Simulation summary

Calculations on the reaction O-H* + GaCl3 → O-GaCl2* + HCl (first ligand exchange) on hydroxylated rutile SnO2(110) with terminal OH at 4.7 nm⁻² and bridging OH at 4.7 nm⁻² (1.29 nm² surface cell) with r²SCAN+rVV10 (remark: sensitive to the slab's thickness) yield a d(H–Cl) at the TS (bond formed) of 1.47 angstrom, a d(Ga–O) at the TS (bond formed) of 1.85 angstrom, a R(O-H) in the transition-state geometry, bond broken of 1.30 angstrom, a R(Ga-Cl) in the transition-state geometry, bond broken of 2.87 angstrom and a lower bound on the magnitude of the imaginary frequency at the transition state of 374 cm⁻¹.
Calculations on the reaction (O)2Si(SiCl3)Cl* + H2O → (O)2Si(SiCl3)(OH)* + HCl (co-reactant's ligand exchange; following O-H* + Si2Cl6 → O-Si(SiCl3)Cl2* + HCl and then O-H* + O-Si(SiCl3)Cl2* → (O)2Si(SiCl3)Cl* + HCl; the grafted Si is bonded to two O of the surface; SiCl3 = trichlorosilyl) on amorphous SiO2 surface with 4.1 OH groups per square nanometer (1.45 nm² supercell) with r²SCAN+rVV10 (remark: one patch of a glass that a learned potential made) yield a TS bond length of the new H-Cl bond of 1.90 angstrom, a TS bond length of the new Si-O bond of 1.77 angstrom, a saddle-point distance R(O···H) of the bond broken in the reaction of 1.02 angstrom and a saddle-point distance R(Si···Cl) of the bond broken in the reaction of 2.60 angstrom.
Calculations on the reaction Si-H* + VCl4 → Si-VCl3* + HCl (ligand exchange on a hydrogen-ended surface) on H-passivated Si(100)-(2×1), each dimer atom bonded to one H (1.18 nm² surface cell) with r²SCAN+rVV10 yield a d(H–Cl) at the TS (bond formed) of 1.53 angstrom, a d(V–Si) at the TS (bond formed) of 2.58 angstrom, a R(Si-H) in the transition-state geometry, bond broken of 1.87 angstrom, a R(V-Cl) in the transition-state geometry, bond broken of 2.53 angstrom and a lower bound on the magnitude of the imaginary frequency at the transition state of 434 cm⁻¹.
Calculations on the reaction H(g) + SiH2Cl* → SiH2* + HCl(g) (abstraction by a radical) at a surface C atom on otherwise H-covered diamond(001)-2×1 (a neighbouring C bears H, 1.01 nm² cell) with r²SCAN+rVV10 yield a d(H–Cl) at the TS (bond formed) of 1.50 angstrom, a R(Si-Cl) in the transition-state geometry, bond broken of 2.40 angstrom and a lower bound on the magnitude of the imaginary frequency at the transition state of 334 cm⁻¹.